At the PBEsol level, Ga transport along the Σ11 (113)/[1-10] symmetric tilt grain boundary in face-centred cubic Cu (remark: the same calculation in r2SCAN missed its lab check) shows an energy of the substitutional Ga above the most stable state of Ga there of 0.00 eV, an energy of the pair of substitutional Ga and a vacancy on Cu sites above the most stable state of Ga there of 0.97 eV and an energy of the Ga interstitial or interstitialcy above the most stable state of Ga there of 2.12 eV.